Simulation summary

According to HSE06, Na2PbCdCl6 (sodium lead cadmium chloride) [R3] (uniaxial strain ∥ [1-100]: +1%) has a calculated lowest direct band-gap energy E_dir of 4.805 eV.
At the r²SCAN level, the Ti-Ru-Rh-Al compound TiRu2RhAl2 [P4mm] shows a mass density of 8.230 g/cm^3, an avg. NN distance rNN of 2.585 Å, an a of 3.023 Å, a lattice constant c of 8.985 Å and an average distance from the Ti site to its 14 nearest neighbors of 2.798 Å.
At the HSE06 level, Ba3BSbO3 [P63/mmc] (on the lattice of Sr3BSbO3) shows a calculated bandgap energy of 1.96 eV.
According to PBEsol, D022 VNi3 [I4/mmm] (+1.6% uniaxial strain along [001]) (remark: without LO-TO splitting) has a highest phonon wavenumber at q = 0 (without LO–TO splitting) of 282 cm⁻¹.
At the HSE06 level, CuIn4AlSe8 (copper indium aluminum selenide) [P-42m] shows a volume per atom of 27.7 Å³ per atom.
According to HSE06, NiAg2Sr2O2Se2 [I4/mmm] has a magnetization M of 0.00 μB/atom.
According to HISS+SOC, Al4In2AsPSb4 [Cm] has a volume per atom of 28.0 Å³ per atom.
According to vdW-DF-cx, Sr2NbO4 [I4/mmm] (+2% uniaxial strain along [110]) has a mean density of states in a window of roughly ±0.2 eV centred on EF of 0.426 states/eV per atom, a strain energy Es of 2.275 meV/atom and a uniaxial stress (tension positive) of 2.554 GPa.
At the MACE-MPA-0+D3(BJ) (machine-learned potential) level, Cs2CuAuO4 [Amm2] (remark: doubtful: it relaxed to a cell whose proportions differ from the given one's by over 8%; without LO-TO splitting) shows a highest phonon wavenumber at q = 0 (without LO–TO splitting) of 602 cm⁻¹.
At the rev-vdW-DF2 level, BSCl [P21/m] shows a softest optical mode frequency at q = 0 (negative if unstable) of 91.13 cm⁻¹.
At the PET-OMat-S (machine-learned potential) level, Ru2CoAl3 [P4/mmm] (remark: without LO-TO splitting) shows a highest phonon wavenumber at q = 0 (without LO–TO splitting) of 360 cm⁻¹.
At the optB88-vdW level, the Al-Hf-Pt-Pd compound AlHfPtPd [F-43m] shows a mean density of states in a window of roughly ±0.2 eV centred on EF of 0.547 states/eV per atom and a Fermi-surface average of vF of 5.013 10⁵ m/s.
According to r²SCAN, ScNi2P2 (scandium nickel phosphide) [I4/mmm] has a volume per atom of 12.9 Å³ per atom.
According to MACE-MPA-0 (machine-learned potential), LiMg3Ge8 (lithium magnesium germanide) [R-3m] (remark: without LO-TO splitting) has a highest phonon wavenumber at q = 0 (without LO–TO splitting) of 270 cm⁻¹.
According to r²SCAN, Zn3Be2S4Se [I-4m2] has a volume per atom of 18.0 Å³ per atom.
According to PET-OMat-S (machine-learned potential), the Sc-Nb-Ru compound ScNb2Ru3 [P4/mmm] has a softest optical mode frequency at q = 0 (negative if unstable) of 89.97 cm⁻¹.